r2SCAN meta-GGA predicts that As substituting for Pd in B2 PdCu (Pm-3m) (1 in 16) (remark: doubtful) has a DOS near E_F (about ±0.4 eV) of 0.572 states/eV per atom.
r2SCAN meta-GGA predicts that orthorhombic Cu4Mg2SiGeSe8 (Amm2) has a formation enthalpy of -0.61 eV per atom.
MN15-L gives a neutral Al-on-Nb antisite defect in D022 NbAl3 (36-atom simulation cell) a DOS near E_F (about ±0.4 eV) of 0.236 states/eV per atom.
DFT (PBEsol) predicts that the (110) surface of Sr3CaS4 (P4/mmm) (5.9 Å film) has a calculated band gap of 2.57 eV.